Simulation summary

crystal; symmetry; system; functional; net spin on all the Ba atoms [electrons]; net spin on all the Hf atoms [electrons]; net spin on all the N atoms [electrons]; net spin on all the O atoms [electrons]
monoclinic HfO2; P21/c, monoclinic; Ba-on-Hf substitution neighboring a N-on-O substitution, q = +2, S = 1/2, 3-fold coordinated O site with a mean Hf–O distance of 2.08 Å, approximate C1 symmetry; r2SCAN on HSE06 geometries; 0.00; 0.03; 0.60; 0.36